DFT results

Q: What does HSE06 give for a substitutional As impurity at the Al site (AsAl) in alpha-aluminum oxide [R-3c] (charge +1, spin 1/2, about C3 symmetry, nucleus: O with 3 Al at 1.87 to 1.99 Å and 1 As at 1.93 Å, 1.93 Å from the atom with the most spin, mean of 3 alike) (remark: this charge is never the stable one)?
A: The ¹⁷O principal hyperfine coupling constant (smallest in magnitude) is -80.0 MHz, the ¹⁷O A-tensor eigenvalue of intermediate magnitude is -80.2 MHz, the ¹⁷O A-tensor eigenvalue of largest magnitude is -153 MHz and the core spin-polarisation contribution to A_iso(¹⁷O) is 18.8 MHz.